{"formula": "SiO2(101) (α-cristobalite, 4.9 single silanols/nm²)", "case": "band of the symmetric C-H stretch of CH2 bonded to C and O (one mode per cell) at the reacting site after the step O-H* + SiMe3(OEt) → O-SiMe2(OEt)* + CH4, in-plane cell area of 1.6 nm²", "xc": "DFT (PBEsol)", "remark": "not checked against measurements; the product may have lower forms; rough, from few k-points", "in-plane infrared intensity I_x + I_y per cell [km/mol]": 0.6}
{"formula": "(0001) surface of β-Si3N4 bearing 6.0 NH2 and 6.0 NH per square nanometer", "case": "band of the bend of CH bonded to two C and Hf (the 4th highest in wavenumber of 5 such; 2 modes per cell) at the reacting site after the step N-H* + HfCp(NMe2)3 → N-Hf(C5H5)(NMe2)2* + HNMe2, in-plane cell area of 1.5 nm²", "xc": "DFT (PBEsol)", "remark": "not checked against measurements; the product may have lower forms; rough, from few k-points", "in-plane infrared intensity I_x + I_y per cell [km/mol]": 6.7}
{"formula": "bare (0001)-oriented Ru", "case": "band of the skeletal bend at N bonded to two C and two Ru (mixed with the rock of CH3 bonded to N; skeletal bend at N bonded to two C, Ru and Ti; the higher in wavenumber of 2 such; 2 modes per cell) at the reacting site after the step Ti(NMe2)4 → Ti(NMe2)3* + NMe2*, in-plane cell area of 1.0 nm²", "xc": "DFT (PBEsol)", "remark": "not checked against measurements; the product may have lower forms", "surface-normal component of the infrared intensity per cell [km/mol]": 2.1}
{"formula": "Si(100)-(2×1), with one H on each dimer atom", "case": "band of the bend of SiH bonded to three Si (8 modes per cell) at the reacting site after the step Si-H* + Ru(EtCp)(dmpd) → Si-Ru(EtCp)* + Hdmpd (dmpd = 2,4-dimethylpentadienyl), 1.2 nm² cell", "xc": "rev-vdW-DF2", "remark": "not checked against measurements; the product may have lower forms", "surface-normal component of the infrared intensity per cell [km/mol]": 0.6}
{"formula": "hydroxylated m-HfO2(-111) (2.3 terminal OH and 2.3 μ-OH per nm²)", "case": "band of the bend of CH bonded to two C and Ru (the 2nd highest in wavenumber of 6 such; one mode per cell) at the reacting site after the step O-H* + RuCp2 → O-Ru(C5H5)* + CpH, in-plane cell area of 1.3 nm²", "xc": "DFT (PBEsol)", "remark": "not checked against measurements; the product may have lower forms; rough, from few k-points", "in-plane infrared intensity I_x + I_y per cell [km/mol]": 2.0}
{"formula": "hydroxylated (0001) surface of hexagonal La2O3 with 10.0 OH groups per square nanometer", "case": "band of the bend of OH bonded to Hf and two La (the 4th highest in wavenumber of 4 such; one mode per cell) at the reacting site before the step O-HfCl3* + H2O → O-HfCl2(OH)* + HCl (earlier: HfCl4 binds at O-H and loses Cl as HCl), in-plane cell area of 1.2 nm²", "xc": "rev-vdW-DF2", "remark": "not checked against measurements; one of several forms of this termination; less sure, as it couples to atoms that were held", "surface-normal component of the infrared intensity per cell [km/mol]": 3.9}
{"formula": "bare (110)-oriented W", "case": "band of the C-H stretch of CH3 bonded to N (the higher in wavenumber of 2 such; 2 modes per cell) at the reacting site after the step SiMe3(NMe2) → SiMe3* + NMe2*, in-plane cell area of 1.1 nm²", "xc": "DFT (PBEsol)", "remark": "not checked against measurements; the product may have lower forms", "surface-normal component of the infrared intensity per cell [km/mol]": 41}
{"formula": "AlN(10-10) with all Al on-top sites singly occupied by NH2 and all N on-top sites by H", "case": "band of the bend of NH bonded to three Al (the 3rd highest in wavenumber of 4 such; 2 modes per cell) at the reacting site before the step N-H* + N-Hf(NH2)3* → (N)2Hf(NH2)2* + NH3 (earlier: HfCl4 binds at N-H and loses Cl as HCl, then NH3 replaces the grafted group's Cl with NH2, releasing HCl (three times)), in-plane cell area of 0.9 nm²", "xc": "DFT (PBEsol)", "remark": "not checked against measurements; another conformer than in r2SCAN+rVV10; rough, from few k-points", "in-plane infrared intensity I_x + I_y per cell [km/mol]": 190}
{"formula": "(OH + H)/Ge(100)-(2×1) with one pair on every dimer and all pairs oriented alike along the row", "case": "band of the C-C stretch of CH3 bonded to C (mixed with the rock of CH3 bonded to C; the 3rd highest in wavenumber of 3 such; one mode per cell) at the reacting site after the step O-H* + Hf(NEtMe)4 → O-Hf(NEtMe)3* + HNEtMe, in-plane cell area of 1.3 nm²", "xc": "rev-vdW-DF2", "remark": "not checked against measurements; the product may have lower forms", "surface-normal component of the infrared intensity per cell [km/mol]": 5.7}
{"formula": "pristine α-Al2O3(0001)", "case": "band of the umbrella of CH3 bonded to Si (2 modes per cell) at the reacting site after the step SiMe2(NMe2)2 → SiMe2(NMe2)* + NMe2*, in-plane cell area of 1.4 nm²", "xc": "rev-vdW-DF2", "remark": "not checked against measurements; other bonds also changed, which the equation doesn't show; the product may have lower forms", "surface-normal component of the infrared intensity per cell [km/mol]": 10}
{"formula": "Si0.5Ge0.5(100), with OH on each dimer's Si and H on its Ge, on alternate sides of the row", "case": "band of the Ge-H stretch of GeH bonded to three Si (one mode per cell) at the reacting site after the step O-H* + SiMe3(NMe2) → O-SiMe3* + HNMe2, 1.2 nm² cell", "xc": "rev-vdW-DF2", "remark": "not checked against measurements; one random arrangement of the alloy; the product may have lower forms", "surface-normal component of the infrared intensity per cell [km/mol]": 18}
{"formula": "bare Ir(111)", "case": "band of the antisymmetric deformation of CH3 bonded to Ir (mixed with the antisymmetric deformation of CH3 bonded to Pt; 2 modes per cell) at the reacting site after the step Pt(MeCp)Me3 → Pt(MeCp)Me2* + Me*, 1.0 nm² cell", "xc": "r2SCAN+rVV10", "remark": "not checked against measurements; other bonds also changed, which the equation doesn't show; the product may have lower forms", "surface-normal component of the infrared intensity per cell [km/mol]": 1.1}